Cu3Ge (I4/mmm) was studied in r2SCAN, where its formation energy from the elements equals 0.0 eV/atom.
Within r2SCAN, Ba2LuNbO6 (Fm-3m) is found to have a formation energy from the elements of -3.4 eV/atom.
Within r²SCAN+rVV10, tetragonal RbCd2AlTe4 (I-42m) is found to have a formation energy from the elements of -0.6 eV/atom.
monoclinic Pt8AlSnGe6 (Pm) was studied in OFR2, where its formation energy from the elements equals -0.5 eV/atom.